DFT results

| compound | space group | method | remark | density [g/cm³] |
|---|---|---|---|---|
| LaCuF₅ | C2/c | r2SCAN | - | 4.37 |
| CeCuSn | P6₃/mmc | r2SCAN | - | 7.30 |
| Ag₂CuMnF₈ | I4̄m2 | r2SCAN+U | - | 5.05 |
| Ag₂AuGe | F4̄3m | r2SCAN | elastically unstable | 11.4 |
| Ti₆GaSb | Amm2 | r2SCAN | - | 5.82 |
| AgSiF₅ | C2/c | r2SCAN | - | 4.23 |
| MnZrNbO₆ | P4₂nm | r2SCAN+U | - | 5.25 |
| La₅AgTi₂O₇S₅ | Pnma | r2SCAN | - | 5.42 |